{"formula": "C9H10N2", "sg": "P2_1, No. 4", "xc": "r2SCAN+D3(BJ)", "remark": "doubtful", "directionally averaged hole effective mass (harmonic mean) [m₀]": 2.884}
{"formula": "CdMnSe2 (cadmium manganese selenide)", "sg": "Cm, No. 8", "case": "+1.6% (001) biaxial strain, out-of-plane dimension fixed", "xc": "r2SCAN", "remark": "doubtful", "directionally averaged hole effective mass (harmonic mean) [m₀]": 0.441}
{"formula": "LaTaO4 (lanthanum tantalum oxide)", "sg": "Pbca, No. 61", "case": "-2.4% isotropic strain within the (001) plane", "xc": "rev-vdW-DF2", "directionally averaged hole effective mass (harmonic mean) [m₀]": 2.553}
{"formula": "Sn2As2Te5", "sg": "P-3m1, No. 164", "xc": "TASK", "remark": "doubtful: the gap is so narrow that the bands may be inverted", "directionally averaged hole effective mass (harmonic mean) [m₀]": 0.067}
{"formula": "β-CuCNS", "sg": "R3m, No. 160", "case": "under uniaxial strain of +1.6% in the [11-20] direction", "xc": "WC", "directionally averaged hole effective mass (harmonic mean) [m₀]": 0.775}
{"formula": "Br", "sg": "Cmce, No. 64", "xc": "MGGAC", "remark": "doubtful", "directionally averaged hole effective mass (harmonic mean) [m₀]": 2.272}
{"formula": "PbCdSe2 (lead cadmium selenide)", "sg": "P3m1, No. 156", "case": "at a pressure of 8 GPa", "xc": "r2SCAN", "directionally averaged hole effective mass (harmonic mean) [m₀]": 0.688}
{"formula": "Ga2Se2Te", "sg": "I4_1md, No. 109", "case": "-0.75% isotropic strain within the (001) plane", "xc": "r2SCAN", "directionally averaged hole effective mass (harmonic mean) [m₀]": 0.465, "E_strained − E_unstrained [meV per atom]": 0.818, "mean in-plane stress (negative in compression) [GPa]": -0.509}